reaction Ru(CH2CHCHCH2)(PhEt)* → Ru(cyclo[C(CHCH3)CHCHCHCHCH])(CH2CHCHCH2)* + H* on Ru(0001) precovered with 7.5 NH per nm², 1.59 nm² cell, PhEt: ethylbenzene / harmonic transition-state theory on rev-vdW-DF2 (remark: this method missed its lab check on clean surfaces' barriers; may be too fast, as any rise to the separated fragments isn't counted) / log10 of the forward rate constant in s⁻¹ (200 °C) 7.2 / log10 of the forward rate constant in s⁻¹ (300 °C) 8.2 / log10 of the forward rate constant in s⁻¹ (400 °C) 8.9 / log10 of the reaction probability per collision from the gas (300 °C, if the layer doesn't block it) -1.5
step from cyclo[CCCCHCH(O)CH]* and O* (initial state) to cyclo[CCCCCH(O)CH]* and OH* (final state) on the Mo(110) facet / harmonic transition-state theory on r²SCAN+rVV10//rev-vdW-DF2 (remark: the same calculation in rev-vdW-DF2 missed its lab check on barriers) / log10 of the forward rate constant in s⁻¹ (200 °C, per site at unit coverages) -4.3 / log10 of the forward rate constant in s⁻¹ (300 °C, per site at unit coverages) -1.2 / log10 of the forward rate constant in s⁻¹ (400 °C, per site at unit coverages) 0.9 / log10 of the backward rate constant in s⁻¹ (300 °C, per site at unit coverages) 6.4